Calculated properties

We ran r2SCAN+rVV10 on NaSr4Ni4PtCu2 (space group P-3m1) and found that its total magnetic moment per atom is 0.0 μB per atom.

We ran r²SCAN on LiMgOF (space group P4/mmm) and found that its total magnetic moment per atom is 0.0 μB per atom.

When Sr7Cu16ZnO24 (space group Pm) is calculated with r2SCAN+U, the total magnetic moment per atom is 0.0 μB per atom.

When SmThGe2 (space group Cmcm) is calculated with r²SCAN (remark: 4f moments left out), the total magnetic moment per atom is 0.0 μB per atom.

When wurtzstannite Cu2ZnSnS4 is calculated with HSE, the total magnetic moment per atom is 0.0 μB per atom.

When NiTi4Te8 (space group P3m1) is calculated with r²SCAN, the total magnetic moment per atom is 0.0 μB per atom.

We ran r2SCAN+rVV10 on Sr3GeI2 (space group C2/m) and found that its total magnetic moment per atom is 0.0 μB per atom.

We ran DFT-LDA on NiBi (space group Cmcm) and found that its total magnetic moment per atom is 0.0 μB per atom.